DFT results

BiIn4PSb2 (Pmm2) by PET-OMat-S (machine-learned potential) → volume 34.7 Å³ per atom